Computed values

compound  case  functional  remark  ΔΔE_ads vs. clean surface (positive = weaker binding) [eV]
IrF6 adsorbed on Ir(111) precovered with 7.8 Si per nm²  1.03 nm² cell  r²SCAN+rVV10//rev-vdW-DF2  the same calculation in rev-vdW-DF2 missed its lab check on clean surfaces; the surface itself rearranges; an adsorbed state may be short-lived; it may split as it lands; it binds differently on the clean surface  -2.22
atomic H on acac-precovered Rh(111) (1.9 acac/nm²)  1.57 nm² cell, acac: acetylacetonate  RPBE//rev-vdW-DF2  the same calculation in rev-vdW-DF2 missed its lab check on clean surfaces; the clean surface's cell may differ in width  0.08
Ru(dmbd)(CO)3 adsorbed on Ru(0001) precovered with 1.3 dmbd per nm²  1.59 nm² cell, dmbd: 2,3-dimethylbutadiene  RPBE//rev-vdW-DF2  the same calculation in rev-vdW-DF2 missed its lab check on clean surfaces; a ligand is bound by another atom than usual; an adsorbed state may be short-lived  0.37
Zn(C2H5)2 adsorbed on Mo(110) precovered with 14.3 Zn per nm²  1.12 nm² cell  rev-vdW-DF2  this method missed its lab check on clean surfaces; an adsorbed state may be short-lived; it may split as it lands  1.05
atomic Cl adsorbed on Si-terminated MnP-type RhSi(011) (axes b < a < c) precovered with 3.8 (Cp) per nm²  1.58 nm² cell  rev-vdW-DF2  this method missed its lab check on clean surfaces; the layer rearranges into a higher form than its reference, and a lower one may exist; the search may have missed a lower arrangement of the layer; the clean surface's cell may differ in width  0.43
SiH3SiHSiH3/NiSi(111) (Ni/Si termination, Cp precoverage 1.9 nm⁻²)  simulation cell of 1.54 nm² in the surface plane  optB88-vdW//rev-vdW-DF2  the same calculation in rev-vdW-DF2 missed its lab check on clean surfaces; the clean surface's cell may differ in width  -0.15
Ni(CH2CHCH2)Cp adsorbed on Al/Ni-terminated NiAl(110) precovered with 0.6 Ni(Cp) per nm²  simulation cell of 1.64 nm² in the surface plane  optB88-vdW//rev-vdW-DF2  the same calculation in rev-vdW-DF2 missed its lab check on clean surfaces; the clean surface's cell may differ in width  -0.18
SiH3N(CH3)2 adsorbed on Si-terminated IrSi(011) (axes b < a < c) precovered with 3.8 PF3 per nm²  simulation cell of 1.57 nm² in the surface plane  optB88-vdW//rev-vdW-DF2  the same calculation in rev-vdW-DF2 missed its lab check on clean surfaces; a pose with a barely broken bond is lower; an adsorbed state may be short-lived; it may split as it lands  0.62
Cu(acac)2 adsorbed on Al-terminated θ-CuAl2(001) precovered with 2.7 CH3CH(CH2)CH3 per nm²  1.83 nm² cell, acac: acetylacetonate  optB88-vdW//rev-vdW-DF2  the same calculation in rev-vdW-DF2 missed its lab check on clean surfaces; the surface itself rearranges; it may split as it lands; a bond is so stretched that an adsorbate may be little more than its pieces; the search may have missed a lower arrangement of the layer  0.28
RuO4 adsorbed on Al-terminated RuAl(100) precovered with 4.7 C2H5 per nm²  1.07 nm² cell  RPBE//rev-vdW-DF2  the same calculation in rev-vdW-DF2 missed its lab check on clean surfaces; the layer rearranges into a higher form than its reference, and a lower one may exist; the surface itself rearranges  2.67